We ran r²SCAN with semicore states on a Ga atom (bonded to 4 O at 1.82 to 1.87 Å) (the higher in coupling of 2 such) in reduced-density amorphous InGaZnO₄ (ρ = 5.24 g cm⁻³) (defect-free, quenched sample 8) (remark: such values missed their lab check; a learned potential made the glass) and found that its quadrupole coupling C_Q of ⁷¹Ga is 7.9 MHz.